Compound; Space group; Theory; Theoretical band gap [eV]
cubic Cr4GaNaS8; F-43m; r²SCAN; 1.60